DFT results

## GeSe (germanium(II) selenide), Al_Ge in a sheet, with 12.5% aluminum
PW91 results
calculated widest DOS gap near the Fermi level EF: 0.432 eV
calculated E_gap (HOMO-LUMO): 0.000 eV